Y$_{8}$NiPd$_{2}$ in C2/m, monoclinic; r²SCAN; mean Bader basin volume (Y): 21.5 Å³; mean Bader basin volume (Ni): 38.6 Å³; mean Bader basin volume (Pd): 38.4 Å³
Pd$_{3}$Pt$_{4}$Zn$_{2}$ in C2/m, monoclinic; r²SCAN; energy of formation: -0.29 eV per atom
CaMgInGa in F-43m, cubic; r²SCAN; permittivity at 633 nm (ε1): -19; permittivity at 633 nm (ε2): 8.1
Y$_{2}$MgIr$_{5}$B$_{2}$ in P4/mbm, tetragonal; r²SCAN; colour CIELAB (L*): 78; colour CIELAB (a*): -2; colour CIELAB (b*): 2; colour CIELAB (C*): 3